First-principles data

At the PBEsol ΔSCF on r²SCAN+rVV10 geometries level, a surface Ti atom (bonded to 5 O, and to O of the adsorbate; 1.7 Å below the adsorbate-free surface's top heavy atom) beside intact adsorbed MoO2Cl2 on hydroxylated anatase TiO2(001), with 4.7 terminal OH per nm² (coverage 0.78 per nm²) (remark: its lab check passed, but had no case like this; the real surface's full reconstruction is left out; its calibration, in a metal, may not carry over; less sure for a transition metal in a compound) shows a BE(Ti 2p3/2) relative to E$_{vac}$ of the surface prior to adsorption (single-line experimental calibration) of 463.19 eV.

According to RPBE ΔSCF on r²SCAN+rVV10 geometries, a surface Ti atom (bonded to 3 N, and to 2 F of the adsorbate; 0.9 Å above the adsorbate-free surface's top heavy atom) beside reacted SF6 (split into F4S (with no bond to the surface) and 2 × F (on Ti)) on TiN(111) with a full NH adlayer extending the nitrogen sublattice (surface coverage 1.08 nm⁻²) (remark: its lab check passed, but had no case like this; an idealized termination; its calibration, in a metal, may not carry over; other products may be lower) has a binding energy of the Ti 2p3/2 photoemission line (zero at the Fermi level, calibrated using one measured line) of 456.04 eV.